ωB97M(2) with measured sublimation enthalpies predicts that the reaction 2 WOF4(g) + 3 SiHCl3(g) + 3 H2(g) → W(s) + WO2F2(g) + 3 SiF2(g) + 9 HCl(g) (remark: the same calculation in ωB97M-V missed its lab check) has a ΔrH(298 K) of 6.84 eV.